With r2SCAN+rVV10//rev-vdW-DF2, we obtain for hydrogenation of the surface acac ligand to Hacac* by CH3OH*, leaving CH3O*, on Rh(111) (Hacac: acetylacetone (enol), acac: acetylacetonate) (remark: not checked against measurements; the slab's lower magnetic state isn't used) a reaction energy for separately adsorbed reactants and products of -0.12 eV.

With r2SCAN+rVV10, we obtain for Co adatom on free-standing monolayer h-BN (remark: not checked against measurements) a binding energy of the free neutral atom to the sheet (positive if bound) of 0.76 eV.

With rev-vdW-DF2, we obtain for (CH3)3CN* dissociation to CH3C(CH2)(CH3)N* + H* at the (110) surface of molybdenum (remark: not checked against measurements) a reaction energy for separately adsorbed reactants and products of -0.26 eV.

With r2SCAN meta-GGA, we obtain for an O atom (bonded to 3 In and 1 Zn; 2.59 Å from the defect) at an O vacancy holding two H (charge +2; as one H on metal and a hydroxyl; the missing O was bonded to 4 In; nearest metals In at 2.3 Å, In at 2.3 Å, In at 2.3 Å, In at 2.6 Å and Ga at 3.6 Å) in amorphous InGaZnO4 of low density (5.53 g/cm³) (remark: such values missed their lab check; a learned potential made the glass) a ¹⁷O C_Q of -2.24 MHz and a quadrupolar asymmetry of 0.59.

With ωB97M-V/SMD//B3LYP-D4, we obtain for the second intermediate in the aqueous cleavage of the Si-O bond of Si(OH)F2-OSi(OH)3 (a cluster model of SiO2) by water (3 further explicit waters, in pure water, associative path; at this point: adduct) a bond order (Wiberg) of the Si–O linkage to the departing fragment of 0.65, a q_IAO(central Si) of 1.96 e and an IAO atomic charge on the departing O atom of -1.02 e.

Calculations on zinc-doped wurtzite BeO (50% of cation sites) (0 GPa, Be24Zn24O48 quasirandom supercell, single configuration) with r2SCAN+rVV10 (remark: not checked against measurements) yield a longitudinal wave velocity along the c axis at constant electric displacement of 8.05 km/s.

With r2SCAN meta-GGA, we obtain for the complex formed by F substituting for O and a N-on-O antisite defect (FO–NO) in sinoite (disilicon dinitride oxide) (charge 0, Cs symmetry, local vibrational mode: the highest of 2, an asymmetric Si-N-Si stretch) a mode kinetic energy fraction on the defect N of 0.76, a greater of the fractional contributions to the mode kinetic energy from the 2 Si neighbours 1.61 Å away from the N of the defect of 0.09 and a lesser of the fractional contributions to the mode kinetic energy from the 2 Si neighbours 1.61 Å away from the N of the defect of 0.09.

With scalar-relativistic r2SCAN, we obtain for an isolated neutral Tc–Ir atom pair (lowest electronic state obtained, classical binary collision, repulsive part of the potential only, energy in the centre-of-mass frame) (remark: not checked against measurements) a momentum transfer cross-section σmt at a collision energy of 100 eV of 4.81 Å², a momentum transfer cross-section σmt at a collision energy of 300 eV of 3.30 Å², a momentum transfer cross-section σmt at a collision energy of 1000 eV of 1.98 Å² and a momentum transfer cross-section σmt at a collision energy of 3000 eV of 1.12 Å².

Calculations on the band of the scissor of PH2 bonded to Si (one mode per cell) at the reacting site after the step PH3(g) → PH2* + H* (at the two atoms of one dimer (bare Si and bare Si)) on bare silicon (001) surface with a 2×1 reconstruction (supercell cross-section 2.4 nm²) with r2SCAN+rVV10 (remark: the product may have lower forms) yield a harm. freq. of 1075 cm⁻¹ and a harmonic wavenumber with deuterium substituted for hydrogen of 771 cm⁻¹.

With HSE06 on r2SCAN geometries, we obtain for an O atom (bonded to 1 In and 2 Ga; 3.85 Å from the defect) at interstitial H (charge +1; as a hydroxyl; nearest metals Zn at 2.5 Å, Zn at 2.7 Å, Ga at 2.8 Å, In at 2.8 Å and In at 2.9 Å) in amorphous In-Ga-Zn oxide (In:Ga:Zn = 2:2:1) (remark: such values missed their lab check; a learned potential made the glass) a ¹⁷O C_Q of 5.35 MHz.

Calculations on the reaction MoF6 → MoF5* + F* (opening one of the surface's Si-N bonds) on a-Si3N4 surface bearing 4.3 NH2 groups and 4.3 NH groups per nm² (surface cell area 1.16 nm², p = 10 Pa) with transition-state theory on HSE06-D3(BJ)//r2SCAN+rVV10 (remark: r2SCAN+rVV10 missed its lab check on sticking probabilities; its edge-sharing tetrahedra may be unusually reactive; one patch of a glass that a learned potential made; the product can fall back, so it assumes a further step that takes 1 s; the slab has a lower form; with estimated vibrations) yield a log10(r_net / s⁻¹) per site at 150 °C, competing reactions neglected of 4.2, a log10(r_net / s⁻¹) per site at 250 °C, competing reactions neglected of 3.5, a log10(r_net / s⁻¹) per site at 350 °C, competing reactions neglected of 1.1 and a log10(r_net / s⁻¹) per site at 450 °C, competing reactions neglected of -0.9.

With r2SCAN+rVV10, we obtain for the reaction Si-H* + Hf(NMe2)4 → Si-Hf(NMe2)3* + HNMe2 (ligand exchange on a hydrogen-ended surface) on 4H-SiC(0001), with one H on each top Si atom (periodic surface cell, 0.98 nm²) (remark: on the hexagonally stacked one of this polytype's two terraces) a length of the newly formed Hf-Si bond in the product of 2.92 Å.

With r2SCAN+rVV10//rev-vdW-DF2, we obtain for the reaction TiCl4* + SiH3* → TiCl3* + SiH3Cl* on Si-terminated TiSi(210) (axes b < c < a) (remark: the same calculation in rev-vdW-DF2 missed its lab check) a transition-state energy relative to the separately adsorbed reactants of 0.89 eV.

Calculations on layered hexagonal (held flat) GaN with Be on 18.8% of the cation sites and compensating vacancies on 6.25% of the N sites (stress-free, one quasi-random Ga39Be9N45 cell) with r2SCAN meta-GGA (remark: not checked against measurements) yield a total energy relative to the wurtzite structure of 414.8 meV per formula unit.

With a collision-limit estimate on ωB97M-V//PBE0-D3(BJ), we obtain for the gas-phase reaction AlH2(OMe) → AlH2 + OMe (remark: not checked against measurements) an upper-limit estimate of log10(k∞ / s⁻¹) at T = 200 °C of -35.4, an upper-limit estimate of log10(k∞ / s⁻¹) at T = 300 °C of -26.2 and an upper-limit estimate of log10(k∞ / s⁻¹) at T = 400 °C of -19.6.

With optB88-vdW//r2SCAN+rVV10, we obtain for MoOF4 adsorbed on a full inhibitor layer of acetic acid (bound by AcOH → C2H3O2* + ½ H2; 5.6 per nm²) on bare (100) face of TiN (simulation cell cross-section 1.78 nm²) (remark: not checked against measurements; its electronic state is in doubt; the adsorbed precursor is ionized, so this holds only at about one per cell) a molecular adsorption energy (negative if bound) of -1.27 eV.

Calculations on the L12 Al3Sc(111) / 3 atomic planes of Ta-terminated rock-salt TaN(111) / L12 Al3Sc(111) junction (stack listed bottom to top, 4:13:4 surface unit cells, maximum strain 2.1%, twist between close-packed rows of successive crystals 14° then 14°, leads aligned) with r2SCAN + Landauer transport (remark: this method missed its lab check on sharp joins of pure metals; an idealized interface) yield a RA of 2.43 fΩ m², an average reflection probability R of 56.6 % and an areal Landauer conductance of 0.2332 ×10¹⁵ S/m².

Calculations on an O atom (bonded to 1 Ga and 3 Zn; 2.52 Å from the defect) at interstitial H (charge -1; as a hydroxyl; nearest metals Zn at 2.4 Å, Zn at 2.4 Å, Zn at 2.4 Å, Ga at 2.9 Å and Zn at 2.9 Å) in non-crystalline Ga-Zn oxide of metal composition Ga:Zn = 1:5 with r2SCAN meta-GGA (remark: such values missed their lab check; a learned potential made the glass; metals trap two of the electrons, and in HSE06 such forms are almost never as stable as charge +1) yield a ¹⁷O C_Q of 3.15 MHz and a quadrupolar asymmetry of 0.21.

Calculations on an O vacancy binding two H atoms in amorphous In-Zn-O (In:Zn = 5:1) with HISS (remark: a learned potential made the glass; not checked against measurements; a larger cell would probably lower r2SCAN's barrier at some sites) yield a site-to-site standard deviation of the lowest single-hop barrier from two metal-bound H atoms to one metal-bound H and a hydroxyl group in charge state 0 of 0.24 eV.

Calculations on the Zr adatom on Si-terminated C49 ZrSi2(021) (top atoms shifted to the lowest form found in the cut's own cell) with RPBE (remark: not checked against measurements; uses lower magnetic states in which it wasn't relaxed) yield a 300 °C effective formation energy referred to the bulk crystal at stoichiometry of 1.88 eV.

Calculations on a Si atom (bonded to 3 O at 1.62 to 1.66 Å and 1 Si at 2.53 Å; 1.3 Å from the defect's centre; 2.2 Å into the amorphous SiO2 from the interface) at an O vacancy (charge 0; 2.5 Å into the amorphous SiO2 from the interface) in a stack of SiO2 on Si(001) (model 2) with HSE06 ΔSCF (remark: atoms' shifts narrowly missed their lab check; one small model of the interface; the frozen core made Si's shifts 12% too large in test molecules) yield a Si 2p binding energy shift with respect to the same atom without the defect of -0.55 eV.

Calculations on an O atom (neighbours Ga at 1.85 Å (which has 4 O), Ga at 1.86 Å (5 O), Ga at 1.96 Å (4 O); 2.92 Å from the defect) at an O vacancy (charge +1; the missing O was bonded to 2 Ga and 1 Zn; nearest metals Ga at 1.8 Å, Ga at 1.9 Å, Zn at 2.6 Å, Ga at 3.5 Å and Ga at 3.8 Å) in non-crystalline Ga-Zn oxide of metal composition Ga:Zn = 1:1 with r2SCAN meta-GGA (remark: a learned potential made the glass; this form is never the stable one in HSE06) yield a spin-up minus spin-down s-electron count in the atomic PAW sphere of 0.004 electrons and a np↑ − np↓ within the atomic PAW sphere of 0.050 electrons.

Calculations on gaseous Re(O)H (name: hydridooxorhenium) with r2SCAN-D4//ωB97X-D3(BJ) (remark: the singlet is spin-contaminated, so the true gap is probably about twice this; a ground state's spin is unsure) yield a singlet–triplet splitting ΔEST (singlet minus triplet, no ZPE) of 0.11 eV.

With transition-state theory on HSE06-D3(BJ)//r2SCAN+rVV10, we obtain for the reaction Ge2H6(g) → GeH3* + GeH3* (dissociative adsorption) at the two atoms of one dimer (bare Si and bare Si) on Si(001)-(2×1) with H on the surrounding sites and one subsurface P atom right under the reaction site (periodic surface cell, 2.36 nm²) (remark: r2SCAN+rVV10 missed its lab check on barriers; a lower path may exist) a log10 of the number of barrier crossings per second per free site from the gas at 1 Torr, 400 °C of 1.4, a log10 of the number of barrier crossings per second per free site from the gas at 1 Torr, 600 °C of 1.6, a log10 of the number of barrier crossings per second per free site from the gas at 1 Torr, 800 °C of 1.8, a log10 of the number of barrier crossings per second per free site from the gas at 1 Torr, 1000 °C of 2.0, a lg(k/s⁻¹), adsorbed state → TS, at 400 °C of 7.7 and a lg(k/s⁻¹), adsorbed state → TS, at 600 °C of 8.9.